{"compound": "wolframite-type TaGaO₄", "space_group": "P2/c, #13", "method": "DFT-r2SCAN", "density [g/cm³]": 8.22, "energy above competing phases [meV/atom]": -15, "cohesive energy [eV/atom]": 6.38}
{"compound": "Pt2SnBi", "space_group": "P-6m2", "method": "DFT-r2SCAN", "density [g/cm³]": 13.78, "energy above competing phases [meV/atom]": 26, "cohesive energy [eV/atom]": 4.62, "states at Fermi level [per eV per atom]": 0.36}
{"compound": "VTaC", "space_group": "P3m1, #156", "method": "DFT-r2SCAN", "formation energy [eV/atom]": -0.56}
{"compound": "ZnPt₂Ba₆", "space_group": "P3̄1m, #162", "method": "DFT-r2SCAN", "density [g/cm³]": 5.04, "energy above competing phases [meV/atom]": 36, "cohesive energy [eV/atom]": 3.29, "states at Fermi level [per eV per atom]": 0.46}
{"compound": "Fe2TeO6", "space_group": "P42/mnm", "method": "r2SCAN with the gap of HSE06, with independent particles", "film's extinction coefficient k at 248 nm": 1.07, "film's refractive index n at 248 nm": 2.78}
{"compound": "Ba₅SbTe₂I₂", "space_group": "C2/m, #12", "method": "r2SCAN+rVV10", "plasma frequency along a [eV]": 2.22, "plasma frequency along b [eV]": 2.44, "plasma frequency along c [eV]": 2.23, "highest plasma frequency of any direction [eV]": 2.44}
{"compound": "CuCsSe₂", "space_group": "P2₁/c, #14", "method": "DFT-r2SCAN", "formation energy [eV/atom]": -0.68}
{"compound": "ZnSnN2", "space_group": "P3m1", "system": "temperature: 300", "method": "DFT-r2SCAN", "lattice thermal conductivity along c at 300 K by the Boltzmann equation in r2SCAN [W/(m K)]": 8.18, "rise in the lattice thermal conductivity in r2SCAN at 300 K with one isotope of each element [%]": 1.5}